## NaLiS in P63/mmc
DFT (r2SCAN) results
cell volume per atom: 18 A^3/atom

## FeAuGa2 in P4/mmm
DFT-PBE results
remark: without LO-TO splitting
maximum zone-center phonon frequency (no LO-TO splitting): 226 cm⁻¹